Calculated properties

With r²SCAN, we obtain for a Ga atom (bonded to 4 O; 3.82 Å from the defect) at interstitial H (charge +1; as a hydroxyl; nearest metals Zn at 2.3 Å, Zn at 2.4 Å, In at 2.6 Å, Zn at 2.7 Å and Ga at 2.9 Å) in low-density amorphous InGaZnO4 (4.75 g/cm³) (remark: not checked against measurements; a learned potential made the glass; without the cell's charged background, about 0.2 eV higher per unit of positive charge; with the core hole its sign may differ) an initial-state ΔBE(Ga 1s) vs. the Ga mean in the defect-free film of 0.18 eV and a change in the atom's initial-state Ga 1s binding energy on introducing the defect of 0.13 eV.
Calculations on a Ga atom (bonded to 5 O; to 4 O without the defect; 3.88 Å from the defect) at an O vacancy holding two H (charge 0; as two H on metals; the missing O was bonded to 3 Ga; nearest metals Ga at 1.6 Å, Ga at 2.2 Å, Ga at 3.1 Å, Zn at 3.2 Å and Ga at 3.3 Å) in a-Ga-Zn-O (cation ratio Ga:Zn = 2:1) with r²SCAN (remark: not checked against measurements; a learned potential made the glass; with the core hole its sign may differ) yield an initial-state ΔBE(Ga 1s) vs. the Ga mean in the defect-free film of -0.08 eV and a change in the atom's initial-state Ga 1s binding energy on introducing the defect of -0.38 eV.
Calculations on a Ga atom (bonded to 4 O; 2.24 Å from the defect) at interstitial H (charge -1; as H on metal; nearest metals Zn at 1.6 Å, Ga at 2.2 Å, Ga at 2.4 Å, Ga at 2.9 Å and Ga at 3.0 Å) in amorphous Ga-Zn oxide (Ga:Zn = 1:1) with r²SCAN (remark: not checked against measurements; a learned potential made the glass; usually not the lowest form at this charge; without the cell's charged background, about 0.2 eV higher per unit of positive charge; with the core hole its sign may differ) yield an initial-state ΔBE(Ga 1s) vs. the Ga mean in the defect-free film of 0.03 eV and a change in the atom's initial-state Ga 1s binding energy on introducing the defect of -0.04 eV.
With r²SCAN, we obtain for a Ga atom (bonded to 5 O; 3.58 Å from the defect) at interstitial H (charge +1; as a hydroxyl; nearest metals Ga at 2.4 Å, Ga at 2.5 Å, In at 2.6 Å, In at 2.9 Å and In at 3.1 Å) in a-In-Ga-O (cation ratio In:Ga = 1:2) (remark: not checked against measurements; a learned potential made the glass; without the cell's charged background, about 0.2 eV higher per unit of positive charge; with the core hole its sign may differ) an initial-state ΔBE(Ga 1s) vs. the Ga mean in the defect-free film of 0.04 eV and a change in the atom's initial-state Ga 1s binding energy on introducing the defect of -0.07 eV.